Crystal & Symmetry & Theory & Remark & Result \\
\hline
triclinic Ga$_{2}$Au$_{6}$BaGe$_{2}$ & P$\bar{1}$, No. 2 & r2SCAN & - & reflectance at 450 nm 55 %; reflectance at 550 nm 59 %; reflectance at 633 nm 60 %; reflectance at 650 nm 60 % \\
rhombohedral SnPu$_{3}$Rb$_{4}$Te$_{8}$ & R$\bar{3}$m, No. 166 & r2SCAN+rVV10 & - & V$_{zz}$(Sn) -2.52 ×10²¹ V/m²; (V$_{xx}$ − V$_{yy}$)/V$_{zz}$ at the Sn site 0.00 \\
tetragonal Ni$_{2}$MgSi$_{2}$ & I4/mmm, No. 139 & r2SCAN & - & perceptual lightness L* 83; CIELAB red-green coordinate a* -2; yellowness (b*) 19; CIELAB chroma C* 19 \\
orthorhombic SnAuYSeS$_{2}$ & Cmcm, No. 63 & r2SCAN+rVV10 & - & 4p-projected electron count per Se site in the occupied bands 4.6; occupied Se 4p band centre relative to the VBM -3.28 eV; 3p-projected electron count per S site in the occupied bands 4.8; occupied S 3p band centre relative to the VBM -3.05 eV \\
tetragonal FeMgSc$_{2}$C & P4/mmm, No. 123 & r2SCAN & metallic, and in good metals electrons carry most of the heat & K/μ 1.34; speed of longitudinal sound waves 7.18 km/s; transverse wave speed c$_{T}$ 4.39 km/s; Debye-averaged speed of sound 4.85 km/s; Debye characteristic temperature 570 K; minimum phonon thermal conductivity 1.4 W/(m·K) \\
LiPtBe4 & F-43m & r2SCAN & - & V$_{zz}$(Li) 0.00 ×10²¹ V/m²; V$_{zz}$(Pt) 0.00 ×10²¹ V/m²; V$_{zz}$(Be) -0.28 ×10²¹ V/m²; (V$_{xx}$ − V$_{yy}$)/V$_{zz}$ at the Be site 0.00; size of the Be NMR quadrupolar coupling C$_{Q}$ 0.362 MHz; highest zero-field quadrupole resonance frequency of the Be nuclei 0.181 MHz \\
orthorhombic AmLiRbO$_{3}$ & Cmcm, No. 63 & r2SCAN & - & V$_{zz}$(Rb) 5.29 ×10²¹ V/m²; (V$_{xx}$ − V$_{yy}$)/V$_{zz}$ at the Rb site 0.11; size of the Rb NMR quadrupolar coupling C$_{Q}$ 17.1 MHz; highest zero-field quadrupole resonance frequency of the Rb nuclei 8.55 MHz; V$_{zz}$(Li) 0.13 ×10²¹ V/m²; (V$_{xx}$ − V$_{yy}$)/V$_{zz}$ at the Li site 0.63 \\
monoclinic GaCdAg$_{2}$F$_{8}$ & P2/m, No. 10 & r2SCAN & - & Curie–Weiss θ 311 K \\
Zr2AuIn & I4/mmm & r2SCAN & - & average Bader charge of Zr 1.14 e; average Bader charge of Au -1.66 e; average Bader charge of In -0.62 e \\
Mg5HfPd4 & P4/mmm & r2SCAN & - & Fermi-level DOS including spin-orbit effects 0.42 per eV per atom \\
orthorhombic ZrDyLiS$_{4}$ & Imma, No. 74 & r2SCAN & - & 5d-projected electron count per Dy site in the occupied bands 1.8; 4d-projected electron count per Zr site in the occupied bands 2.5; 3p-projected electron count per S site in the occupied bands 4.8; occupied S 3p band centre relative to the VBM -1.90 eV \\
orthorhombic TiCs$_{2}$Te$_{3}$ & Cmcm, No. 63 & r2SCAN+rVV10 & - & energy above the ground-state hull 0.0 meV atom⁻¹; E$_{coh}$ 3.48 eV/atom; theoretical density 4.63 g/cm^3; formation enthalpy with spin-orbit coupling -1.147 eV/atom \\